{"formula": "LuSc3Se4", "sg": "#221", "xc": "r2SCAN meta-GGA", "shear modulus [GPa]": 42, "Young's modulus [GPa]": 108}